Within DFT (PBEsol), a sheet of TiPtSTe3 (+0.75% biaxial strain in its plane) (remark: doubtful) is found to have a workfunction of 4.42 eV. Within DFT (r2SCAN), a sheet of FeI2 is found to have a workfunction of 5.08 eV. Within DFT (PBE), a sheet of VCl3 is found to have a workfunction of 5.84 eV. Within DFT (r2SCAN), a two-dimensional structure of ReSSe (lattice parameters set to WSSe values) (remark: doubtful) is found to have a workfunction of 4.32 eV. A two-dimensional structure of ordered Zr$_{0.5}$Ti$_{0.5}$Se$_{2}$ (-1% equibiaxial in-plane strain) was studied in RPBE (remark: doubtful: the k-mesh, or the interpolation on it, may be too coarse), where its workfunction equals 5.24 eV. Within DFT (PBEsol), a two-dimensional structure of NbSnS$_{4}$ is found to have a workfunction of 6.08 eV. Within DFT-LDA, a sheet of HfMoS4 (+2.25% biaxial strain in its plane) is found to have a workfunction of 6.44 eV. A two-dimensional structure of FeTaSe$_{4}$ (uniaxially strained by +2.4% along a shortest lattice vector) was studied in DFT (r2SCAN), where its workfunction equals 5.08 eV. Within hybrid DFT (HSE06), a two-dimensional structure of ordered NbSeS$_{0.5}$Te$_{0.5}$ (lattice parameters set to Mo$_{2}$Se$_{2}$STe values) (remark: doubtful: this k-mesh is coarse for a metal) is found to have a workfunction of 4.90 eV. A two-dimensional structure of VPtS$_{2}$Se$_{2}$ was studied in DFT-LDA, where its workfunction equals 5.67 eV. A two-dimensional structure of VNbTe$_{4}$ was studied in DFT (PBEsol), where its workfunction equals 5.02 eV. Within optB86b-vdW, a two-dimensional structure of CuSnO$_{2}$ (uniaxial strain of +0.8% in the sheet plane, transverse to the shortest primitive vector) (remark: doubtful) is found to have a workfunction of 5.47 eV. A two-dimensional structure of CrGeTe$_{3}$ (-1.2% equibiaxial in-plane strain) was studied in DFT (PBEsol), where its workfunction equals 4.68 eV. A two-dimensional structure of ordered W$_{0.5}$Mo$_{0.5}$Te$_{2}$ was studied in DFT (PBEsol), where its workfunction equals 4.45 eV. A two-dimensional structure of PbSnSe$_{2}$Te was studied in DFT (r2SCAN) (remark: doubtful), where its workfunction equals 6.10 eV. A two-dimensional structure of WNCl was studied in MS2 (remark: doubtful), where its workfunction equals 5.25 eV.